First-principles data

BiO<sub>5</sub>RhZn<sub>2</sub> (Pmmm)
functional: r²SCAN+rVV10
max. atomic moment: 0.35 Bohr magnetons
magnetization: 0.00 T
spin polarization ratio at the Fermi energy (absolute value): 0.00 %
E(lowest non-FM order) − E(FM): -8 meV per magnetic atom

MnSb<sub>2</sub>Se<sub>5</sub> (P6<sub>3</sub>/mmc)
functional: r²SCAN+rVV10
max. atomic moment: 4.04 Bohr magnetons
magnetization: 0.00 T
spin polarization ratio at the Fermi energy (absolute value): 0.00 %
E(lowest non-FM order) − E(FM): -258 meV per magnetic atom